First-principles data

According to OFR2, YSc3O8 (Cm) (-0.8% biaxial strain in the (010) plane) has a calculated smallest direct gap of 3.771 eV. According to LDA, NaSbF₆ (R-3, No. 148) (remark: doubtful) has a hole mass (harmonic mean over directions) of 7.091 m_e.